Calculated properties

Compound	Space group	Method	Result
Au5 Mg4 Sb1	P4/mmm, No. 123	r2SCAN	volume 18.5 Å³/atom
PuHgInSb	Pmmm	r²SCAN+rVV10	resistivity times mean free path along worst axis 44.4 ×10⁻¹⁶ Ω m²
Ba2 Li2 S5 Th1	C2/m, No. 12	r²SCAN+rVV10	electron mass (along b) 0.44 m_e; electron mass (at 10° from a) 0.60 m_e; electron mass (at 10° from the normal to the ab plane) 1.1 m_e
C6H11BrN2O	P-1, No. 2	r²SCAN+rVV10	electron mass (at 17° from [1−1−1]) 9.0 m_e; electron mass (at 22° from the normal to the bc plane) 12 m_e; electron mass (at 20° from [01−1]) 34 m_e
Ba2Sc2Sn2O	I4/mmm	r2SCAN	formation energy -1.49 eV/atom
Ni3Au2Al2	R-3m	r2SCAN	bulk modulus 156 GPa
Bi1 Sc2 Se1	R-3m, No. 166	r2SCAN	states at the Fermi level per eV per atom of its element (Sc 3d) 0.87; states at the Fermi level per eV per atom of its element (Bi 6s) 0.006; states at the Fermi level per eV per atom of its element (Bi 6p) 0.12; states at the Fermi level per eV per atom of its element (Se 4p) 0.050
Cs1 Ge1 Rh1	P4/nmm, No. 129	r²SCAN+rVV10	formation energy -0.43 eV/atom
Ba1 Pt1 Sr1 Zn1	R3m, No. 160	r²SCAN+rVV10	resistivity times mean free path along worst axis 34.3 ×10⁻¹⁶ Ω m²
bcc gold	-	r2SCAN	formation energy 0.02 eV/atom
Hf2 Pd9 Sc1	P4/mmm, No. 123	r2SCAN	plasma frequency 3.59 eV; rms Fermi velocity 7.97 ×10⁵ m/s; resistivity times mean free path 31.7 ×10⁻¹⁶ Ω m²; lowest plasma frequency 3.50 eV; highest plasma frequency 3.63 eV; resistivity times mean free path along best axis 30.3 ×10⁻¹⁶ Ω m²
Ni4 P4 V1 Zr4	I4/m, No. 87	r2SCAN	mean Bader charge (Zr) 1.48 e; mean Bader charge (V) 0.41 e; mean Bader charge (Ni) -0.14 e; mean Bader charge (P) -1.45 e
Al2 Ir2 Mg1 Mn1 Ti2	P-4m2, No. 115	r2SCAN	largest spin moment within a sphere 3.73 μB
Ca2Cu5Ga4	Fmmm	r2SCAN	interband ε2 (3 eV) 8.8; interband ε2 (5 eV) 6.3
K2 O6 Ru1 U1	Fm-3m, No. 225	r2SCAN	volume 13.5 Å³/atom
O3 Sb1 Tl1	P-31c, No. 163	r²SCAN+rVV10	distance to the next valence band 0.56 eV